{"compound": "In2GaSb3", "space_group": "Imm2, #44", "method": "DFT (r2SCAN)", "remark": "without LO-TO splitting", "highest optical phonon frequency at Γ [cm⁻¹]": 205}
{"compound": "Cu4SeTe3", "space_group": "P-6m2, #187", "method": "PET-OMat-S (machine-learned potential)", "remark": "without LO-TO splitting", "highest optical phonon frequency at Γ [cm⁻¹]": 169}
{"compound": "CuAl5", "space_group": "P-3m1, #164", "method": "EAM (force field)", "remark": "without LO-TO splitting", "highest optical phonon frequency at Γ [cm⁻¹]": 283}
{"compound": "Nb2ZrTiO8", "space_group": "P-42m, #111", "method": "DFT (PBE)", "remark": "without LO-TO splitting", "highest optical phonon frequency at Γ [cm⁻¹]": 693}
{"compound": "GeBiSbSe4", "space_group": "R3m", "method": "rVV10", "remark": "without LO-TO splitting", "highest optical phonon frequency at Γ [cm⁻¹]": 194}
{"compound": "NaYZr2O6", "space_group": "Fm-3m, #225", "method": "MACE-MPA-0 (machine-learned potential)", "remark": "without LO-TO splitting", "highest optical phonon frequency at Γ [cm⁻¹]": 871}
{"compound": "RbLiAu2", "space_group": "P4/mmm, #123", "method": "PET-MAD-S 1.6 (machine-learned potential)", "remark": "without LO-TO splitting", "highest optical phonon frequency at Γ [cm⁻¹]": 301}
{"compound": "Cd2SeTe", "space_group": "P3m1, #156", "method": "LAK", "remark": "without LO-TO splitting", "highest optical phonon frequency at Γ [cm⁻¹]": 176}